formula; space group; method; shear modulus μ [GPa]; Young's modulus (Y) [GPa]
Hf4CoPt; I422, No. 97; r²SCAN; 25; 71